{"formula": "Ba2Y2Li3Ag", "sg": "#107", "xc": "WC", "remark": "doubtful: it includes the strain energy of another functional's geometry", "energy of mixing from BaYAg2 and BaYLi2 in the P4/mmm structure [meV/atom]": -15.74}